Simulation summary

hexagonal Ru (P6$_{3}$/mmc), randomly distributed substitutional Ni on Ru sites, N$_{defects}$/N$_{sites}$ = 3.1/100, static ions, directional average
functional: LDA + Kubo-Greenwood on PBEsol geometries
ρ$_{res}$: 7.6 uOhm cm
residual electrical resistivity normalized by defect concentration: 2.4 μΩ cm per % of sites

TiSi2 (Fddd), randomly placed Re atoms on Ti sites, 11.9 per 100 lattice sites, or 36% of the Ti sites, atoms at rest, averaged over directions
functional: r2SCAN + Kubo-Greenwood on PBEsol geometries
ρ$_{res}$: 264 uOhm cm
residual electrical resistivity normalized by defect concentration: 22 μΩ cm per % of sites